Calculated properties

1. Cs2NbO4H (Cmc21): r2SCAN + spin-orbit coupling valence spin splitting 18 meV, conduction spin splitting 0.00 meV
2. BaSn2O3 (Pnn2, #34): r2SCAN + spin-orbit coupling valence spin splitting 0.00 meV, conduction spin splitting 0.00 meV
3. Ca2TeO5 (P21/c, #14): r2SCAN + spin-orbit coupling valence spin splitting 0.00 meV, valence spin splitting coefficient α 0.00 eV Å, conduction spin splitting 0.00 meV, conduction spin splitting coefficient α 0.00 eV Å
4. RbMgAlH6 (Imma, #74): r2SCAN + spin-orbit coupling valence spin splitting 0.00 meV, valence spin splitting coefficient α 0.00 eV Å, conduction spin splitting 0.00 meV, conduction spin splitting coefficient α 0.00 eV Å
5. Mg2TiTa2N6 (C2/m, #12): r2SCAN + spin-orbit coupling valence spin splitting 0.00 meV, valence spin splitting coefficient α 0.00 eV Å, conduction spin splitting 0.00 meV, conduction spin splitting coefficient α 0.00 eV Å
6. C15H11FO (Cc, #9): r2SCAN + spin-orbit coupling valence spin splitting 2 meV, conduction spin splitting 0.00 meV
7. NaIn2AlCl6 (P-3m1): r2SCAN + spin-orbit coupling valence spin splitting 0.00 meV, valence spin splitting coefficient α 0.00 eV Å, conduction spin splitting 0.00 meV, conduction spin splitting coefficient α 0.00 eV Å
8. C20H15AuN2Sn (C2/c, #15): r2SCAN + spin-orbit coupling valence spin splitting 0.00 meV, valence spin splitting coefficient α 0.00 eV Å, conduction spin splitting 0.00 meV, conduction spin splitting coefficient α 0.00 eV Å